We ran DFT (r2SCAN) on BaZrTeO6 (P-31c, No. 163) and found that its density is 5.16 g cm⁻³, its energy above the lowest-energy combination of other phases is 11 meV/atom and its E_coh per atom is 5.53 eV per atom.